DFT results

[DFT-HSE06] hexagonal AuGd₃In₃Pt₂ [No. 189]: density of states within about 0.2 eV of the Fermi energy = 0.421 states/eV per atom, spin polarisation near the Fermi level = -19.57 %, maximum local spin moment = 7.121 μB
[DFT-r2SCAN] rhombohedral HfN₄Ti₂Zr [No. 160], at 6 GPa: density of states within about 0.2 eV of the Fermi energy = 0.327 states/eV per atom
[r2SCAN+SOC] rhombohedral elemental silver [No. 166]: density of states within about 0.2 eV of the Fermi energy = 0.264 states/eV per atom, mean magnitude of the group velocity on the Fermi surface = 14.10 10⁵ m/s
[rSCAN] CoFeIP, sheet, isotropic in-plane strain of +2%: density of states within about 0.2 eV of the Fermi energy = 0.654 states/eV per atom
[HSE06+D3(BJ)] 1T-PtSe2 [P-3m1]: density of states within about 0.2 eV of the Fermi energy = 0.068 states/eV per atom
[SCAN] hexagonal CNa₄SSr [No. 187]: density of states within about 0.2 eV of the Fermi energy = 0.195 states/eV per atom
[DFT-PBEsol] Ta7Co [Im-3m], on the lattice of V7Co: density of states within about 0.2 eV of the Fermi energy = 0.594 states/eV per atom, maximum local spin moment = 0.000 μB
[HISS] monoclinic CrP₄V₃ [No. 6]: density of states within about 0.2 eV of the Fermi energy = 0.354 states/eV per atom
[DFT-PBEsol] hexagonal C₂SbSnZr₄ [No. 187]: density of states within about 0.2 eV of the Fermi energy = 0.471 states/eV per atom
[DFT-r2SCAN] tetragonal AlCu₄Sc₅ [No. 123], uniaxial strain ε = +3% along [100]: density of states within about 0.2 eV of the Fermi energy = 0.657 states/eV per atom, elastic strain energy = 3.801 meV per atom, uniaxial stress (tension positive) = 2.244 GPa
[DFT-PBEsol] orthorhombic BIn₃P₄ [No. 44], -1.2% biaxial strain parallel to (001): density of states within about 0.2 eV of the Fermi energy = 0.123 states/eV per atom, elastic strain energy = 1.741 meV per atom, mean in-plane normal stress in the tension-positive convention = -0.844 GPa
[DFT-PBEsol] hexagonal CHfIn₂ [No. 194]: density of states within about 0.2 eV of the Fermi energy = 0.814 states/eV per atom, G_Hill = 36.13 GPa, aggregate Young's modulus Y (VRH) = 97.15 GPa, second-order elastic constant C11 = 147.8 GPa, second-order elastic constant C12 = 81.19 GPa, second-order elastic constant C13 = 73.78 GPa